First-principles data

We ran HSE06@PBE on the (010) surface plane of monoclinic In2GaAl2As5 (Cm, monoclinic) (d_slab = 8.3 Å) and found that its theoretical band gap Eg is 1.7 eV. We ran PBE on Sn substituting for Sb in AlSb (F-43m) (1 in 16) and found that its theoretical maximum bandgap in the neighbourhood of the Fermi energy is 1.137 eV and its theoretical ε(lowest unoccupied) − ε(highest occupied) is 0.000 eV. Experimentally, undoped AlSb (F-43m) has a band gap of 1.6 eV (300 K). We ran r2SCAN on monoclinic caustic soda and found that its lattice parameter a is 3.382 Å, its lattice parameter b is 3.371 Å, its lattice parameter c is 5.743 Å, its calculated density is 2.115 g/cm3, its mean NN distance is 1.403 Å and its conventional-cell β is 106.4 °. Experimentally, NaOH (Cmcm) has a density of 2.03 g/cm³. We ran PBEsol on NaLaZnCd3P4 (Pm) and found that its hole eff. mass (directional harmonic avg.) is 0.241 m₀ and its enthalpy of mixing ΔH_mix from the P2/m end members NaLaCd4P4 and NaLaZn4P4 is 13.54 meV atom⁻¹. When orthorhombic ZnAgZr4 (Cmmm, orthorhombic) is calculated with PBE, the formation energy from the elements is -0.1 eV atom⁻¹. We ran WC on the (100) surface plane of tetragonal WGeSi (I4mm, tetragonal) (d_slab = 4.9 Å) and found that its theoretical band gap Eg is 0.0 eV. When a 2D sheet of monoclinic TaWTe4 (Cm, monoclinic) (number of layers: 2) is calculated with PBE+D3(BJ), the DOS near EF (about ±0.2 eV) is 0.537 states/eV per atom. When neutral aluminum on the indium site (Al_In) in hexagonal In2GaAlO6 (P-6m2, hexagonal) (30 atoms per supercell, pure elements as reference) is calculated with r2SCAN+rVV10 (remark: doubtful: it includes the strain energy of another functional's geometry), the defect formation energy is -2.5 eV. When rhombohedral Sc2InGaO6 (R3, rhombohedral) is calculated with MACE-MPA-0+D3(BJ) (machine-learned potential), the formation energy from the elements is -2.8 eV atom⁻¹. When the (111) surface plane of β-cobalt metal (d_slab = 12.0 Å) is calculated with SevenNet-l3i5 (machine-learned potential), the E_surf is 1.9 J m⁻². In experiments on Co (Fm-3m), the mean surface energy is 2.282 J/m² (high temperature, near melting point). When a neutral tantalum monovacancy (V_Ta) (next to 6 N) in trigonal Ta2Nb2CN3 (P3m1, trigonal) (32 atoms per supercell, pure elements as reference) is calculated with r2SCAN, the defect formation energy is 3.7 eV. When substitutional silicon on the aluminum site (Si_Al) in hexagonal Ti4InAlC2 (P-6m2, hexagonal) (1-in-4 replacement) is calculated with PBE (remark: doubtful: it includes the strain energy of another functional's geometry), the substitution energy is -0.3 eV. We ran PBE on the (010) surface plane of 1T'-tantalum(IV) telluride (d_slab = 3.6 Å) (remark: doubtful: it includes the strain energy of another functional's geometry) and found that its E_surf is 0.4 J m⁻². When monoclinic Ga6Al2In4As3Sb9 (Cm, monoclinic) is calculated with r2SCAN, the calculated density is 5.319 g/cm3, the mean NN distance is 2.609 Å, the lattice parameter a is 7.546 Å, the lattice parameter b is 13.07 Å, the lattice parameter c is 14.48 Å and the conventional-cell β is 100.0 °. When substitutional arsenic on the germanium site (As_Ge) in cubic Si7Ge (P-43m, cubic) (1-in-4 replacement) is calculated with PBE, the substitution energy is 0.4 eV. When the (001) surface of rock-salt HfC (Fm-3m) (11.5 Å film) is calculated with PBE (remark: doubtful: it includes the strain energy of another functional's geometry), the E_surf is 1.7 J m⁻². Measurements on HfC (phase not stated) find a mean surface energy of 2.13 J/m² (1723 K, multiphase equilibrium).